Calculations on Cd3Zn5S6Se2 [P3m1] with GGA-PBEsol yield a computed smallest direct gap of 0.760 eV. Calculations on magnesium zinc selenide (MgZn5Se6) [P-62m] with GLLB-SC yield a computed smallest direct gap of 0.696 eV. Calculations on XeC2O4F2 [C2/m] (-3% biaxial strain in the (100) plane) with HSE12 yield a computed smallest direct gap of 5.361 eV. With HSEsol, we obtain for chalcopyrite SnZnAs2 (+1.5% biaxial strain in the (001) plane) a computed smallest direct gap of 0.421 eV. In the lab, unstrained SnZnAs2 (I-42d) shows a band gap of 0.73 eV. Calculations on scandium indium aluminum nitride (Sc2In3AlN6) [P3m1] (+2.4% biaxial strain in the (0001) plane) with HSE yield a computed smallest direct gap of 2.454 eV, an energy difference ΔE with respect to the unstrained lattice of 18.49 meV/atom and an average in-plane stress (tensile positive) of 10.70 GPa. With rVV10, we obtain for gallium sulfide (Ga2S3) [R-3m] (remark: doubtful: the gap is so narrow that the bands may be crossed or inverted) a computed smallest direct gap of 0.480 eV. Experiment gives Ga2S3 (Cc) a band gap of 2.8 eV. With HSE06+D3(BJ), we obtain for Bi4Ge3O12 [I4/mmm] a computed smallest direct gap of 3.398 eV and a median ħω of optical transitions of 7.963 eV. Measurements on Bi4Ge3O12 (eulytite, I-43d) find a band gap of 4.1 eV (298 K, approximate value). With HSE06@PBE, we obtain for HfGeSi2O8 [P3] a computed smallest direct gap of 6.468 eV.